Computed values

compound, symmetry, case, functional, remark, result
Y2Sc2In3N7, Imm2, -, DFT (LDA), doubtful: it includes the strain energy of another functional's geometry, formation energy -1.43 eV per atom
hexagonal LiO, P63/mmc, -, DFT (PBE), -, static dielectric constant 10.1
SnGeSi, #12, "(100) facet, 12.4 Å film, hydrogen-capped", HSEsol, -, computed smallest direct gap 1.303 eV
Pd3Pt3SiGe2, #6, -, DFT (r2SCAN), -, volume 15.1 Å³ per atom
ZrPtSi2, #31, "(100) facet, 8.2 Å film", DFT (PBE), -, work function 4.13 eV
WTiO4, #65, "(010) facet, 6.9 Å film", PET-OMAD-S (machine-learned potential), -, surface energy 0.89 J/m²
ordered Hg0.5Zn0.5Te, #186, "Hg_Zn×, 32-atom cell", DFT (PBEsol), -, computed gap between filled and empty levels 0.000 eV
GeBr2, -, ultrathin sheet, DFT (PBE), -, ionization potential 6.35 eV
GeAs, -, sheet, r2SCAN+rVV10, -, electron affinity 3.70 eV
In, -, "(001) film, about 11 Å thick, with Al for the outermost In", DFT (PBE), "doubtful: the k-mesh, or the interpolation on it, may be too coarse", density of states within about 0.2 eV of the Fermi level 0.604 states/eV per atom
Ti2CN, #59, "(100) facet, 9.0 Å film", DFT (r2SCAN), doubtful: it includes the strain energy of another functional's geometry, surface energy 3.51 J/m²
Pt3Zn2Ni, #12, -, MACE-MPA-0 (machine-learned potential), -, shear modulus (Hill average) 66.17 GPa; Young's modulus (Hill average) 177.2 GPa; highest zone-centre vibration of the computed cell 192.4 cm⁻¹; energy of mixing from PtZn and PtNi in the P4/mmm structure 8.622 meV/atom; Poisson's ratio (Hill average) 0.339; longitudinal speed of sound in a polycrystal 4.238 km/s